DFT results

La3LuO4Bi4S8 (space group I4mm)
functional: HSE06+D3(BJ)
remark: doubtful: it includes the strain energy of another functional's geometry
mixing enthalpy with respect to P4/nmm LuOBiS<sub>2</sub> and P4/nmm LaOBiS<sub>2</sub>: 5.783 meV per atom